Computed values

[r2SCAN meta-GGA] an interstitial O2 molecule in amorphous In-Ga oxide (In:Ga = 3:1) (remark: a learned potential made the glass; not checked against measurements, and a related check on crystals missed): (0/-2) transition level SD over void-adjacent sites = 0.20 eV, (0/-1) transition level SD over void-adjacent sites = 0.27 eV, (-1/-2) transition level SD over void-adjacent sites = 0.19 eV